DFT results

the gas-phase dissociative ionization e⁻ + GaH2(NHMe) → GaH(NHMe)⁺ + H + 2 e⁻ by B2GP-PLYP-D3(BJ)//ωB97X-D3(BJ) (remark: not checked against measurements) => thermochemical threshold energy at 0 K 10.02 eV
gas-phase ion-pair formation e⁻ + InMe2(CH2tBu) → InMe(CH2tBu)⁺ + CH3⁻ + e⁻ by B2GP-PLYP-D3(BJ)//ωB97X-D3(BJ) (remark: not checked against measurements) => thermochemical threshold energy at 0 K 8.16 eV
gas-phase dissociative electron attachment e⁻ + PCl2(NEtMe) → PCl2⁻ + NEtMe by CCSD(T)//ωB97X-D3(BJ) (remark: not checked against measurements) => thermochemical threshold energy at 0 K 1.51 eV
the gas-phase ion-pair formation e⁻ + W(NtBu)(NMe2) → W(NMe2)⁻ + NtBu⁺ (rearranged) + e⁻ by PBE0-D3(BJ)//ωB97X-D3(BJ) (remark: not checked against measurements; a ground state's spin is unsure) => thermochemical threshold energy at 0 K 10.86 eV
the gas-phase dissociative electron attachment e⁻ + TaEtCl3 → TaEtCl2⁻ + Cl by PBE0-D3(BJ)//ωB97X-D3(BJ) (remark: not checked against measurements; a ground state's spin is unsure) => thermochemical threshold energy at 0 K 3.73 eV
gas-phase dissociative electron attachment e⁻ + RhCp(OH2) → RhCp⁻ + H2O by ωB97M-V//ωB97X-D3(BJ) (remark: not checked against measurements) => thermochemical threshold energy at 0 K 0.03 eV
dissociative electron attachment to gas-phase SnH2Br2 yielding SnH2Br⁻ + Br by B2GP-PLYP-D3(BJ)//ωB97X-D3(BJ) (remark: not checked against measurements) => thermochemical threshold energy at 0 K 0.73 eV
the gas-phase dissociative electron attachment e⁻ + PtHMe3 → PtHMe2⁻ + CH3 by r2SCAN-D4//ωB97X-D3(BJ) (remark: not checked against measurements) => thermochemical threshold energy at 0 K -0.16 eV
the gas-phase ion-pair formation e⁻ + AlMe(OtBu) → AlMe⁺ + OtBu⁻ + e⁻ by CCSD(T)//ωB97X-D3(BJ) (remark: not checked against measurements) => thermochemical threshold energy at 0 K 9.43 eV
reaction WSF(g) + e⁻ → WF⁺(g) + S⁻(g) + e⁻ by ωB97M-V//ωB97X-D3(BJ) (remark: not checked against measurements) => thermochemical threshold energy at 0 K 11.43 eV
Mn⁺ production in the gas phase through e⁻ + MnF → Mn⁺ + F + 2e⁻ by CCSD(T)//ωB97X-D3(BJ) (remark: not checked against measurements) => thermochemical threshold energy at 0 K 12.02 eV
the gas-phase dissociative electron attachment e⁻ + Ru(NMe2)3 → Ru(NMe2)2 + NMe2⁻ by B2GP-PLYP-D3(BJ)//ωB97X-D3(BJ) (remark: not checked against measurements) => thermochemical threshold energy at 0 K 2.72 eV
ionizing collision of an electron with a free TeOBr2 molecule producing TeOBr + Br⁺ + 2e by CCSD(T)//ωB97X-D3(BJ) (remark: not checked against measurements) => thermochemical threshold energy at 0 K 13.74 eV
gas-phase ion-pair formation e⁻ + CF3CH=CHF → CF3CCHF⁺ (rearranged) + H⁻ + e⁻, parent molecule: (E)-1,3,3,3-tetrafluoropropene by r2SCAN-D4//ωB97X-D3(BJ) (remark: not checked against measurements) => thermochemical threshold energy at 0 K 11.74 eV
the gas-phase dissociative ionization e⁻ + SbCl2(NHMe) → SbCl2⁺ + NHMe + 2 e⁻ by ωB97M-V//ωB97X-D3(BJ) (remark: not checked against measurements) => thermochemical threshold energy at 0 K 10.95 eV
the gas-phase dissociative ionization e⁻ + BH2Ph → BH2⁺ + Ph + 2 e⁻ by PBE0-D3(BJ)//ωB97X-D3(BJ) (remark: not checked against measurements) => thermochemical threshold energy at 0 K 13.45 eV